{"compound": "HgAuI3", "space_group": "I-42d", "system": "no spin", "method": "r²SCAN+rVV10", "bulk modulus [GPa]": 12}
{"compound": "orthorhombic Ti2GaNaO6", "space_group": "Amm2", "method": "r²SCAN", "volume [Å³ per atom]": 12.1}
{"compound": "rhombohedral Ir9Ca2B6", "space_group": "R-3m", "method": "GGA-PBE", "net magnetic moment [μB per atom]": 0.00}
{"compound": "hexagonal AlAgLu", "space_group": "P-62m", "method": "r²SCAN", "net magnetic moment [μB per atom]": 0.00}